| formula | functional | result |
|---|---|---|
| cerium-doped {Ca8Lu4}[Hf8](Al12)O48 garnet | VASP (LDA) | host lattice constant 12.242 Å; emission energy 2.878 eV |
| {Ca9Y3}[Al3Mg3Sc2](Si12)O48:Ce | PBEsol | host lattice constant 12.010 Å |
| cerium-doped {Lu6Y6}[Al4Mg2Sc2](Al5Ga5Si2)O48 garnet | VASP (LDA) | host lattice constant 11.966 Å; emission energy 2.551 eV; phonon-induced line width at 300 K 231 meV |